Simulation summary

According to DFT (PBE), monoclinic Be$_{4}$Si$_{3}$GeAs$_{4}$P$_{4}$ (space group Cm, #8) has a crystal density of 3.485 g/cm3, an average nearest-neighbour interatomic distance of 2.240 angstrom, an a of 12.90 angstrom, a b of 7.469 angstrom, a lattice parameter c of 7.450 angstrom and a β angle of the conventional unit cell of 125.1 deg.
According to DFT (PBE), Mg5CdSSe2Te3 (space group Cm) has a crystal density of 3.688 g/cm3, an average nearest-neighbour interatomic distance of 2.621 angstrom, an a of 16.24 angstrom, a b of 4.423 angstrom, a lattice parameter c of 10.48 angstrom and a β angle of the conventional unit cell of 105.3 deg.
At the DFT (PBEsol) level, triclinic Ti$_{2}$SiGeN$_{4}$O$_{2}$ (space group P1, #1) shows a crystal density of 3.210 g/cm3, an average nearest-neighbour interatomic distance of 1.748 angstrom, an a of 5.156 angstrom, a b of 5.655 angstrom, a lattice parameter c of 5.675 angstrom and an average distance from Si to its 4 nearest neighbors of 1.713 angstrom.
According to DFT (PBEsol), orthorhombic Ag$_{5}$Cl$_{3}$IBr (space group Imm2, #44) has a crystal density of 6.419 g/cm3, an average nearest-neighbour interatomic distance of 2.738 angstrom, an a of 3.995 angstrom, a b of 5.637 angstrom, a lattice parameter c of 19.59 angstrom and an average distance from I to its 6 nearest neighbors of 2.904 angstrom.